Crystal, Method, Work of separation [J/m^2], Minimum distance across the interface d_min [Å], Interface dipole [eV]
Fm3̄m MgO (100) on I4̄2d AgAlS₂ (101), r2SCAN+rVV10, 0.92, 1.83, -2.96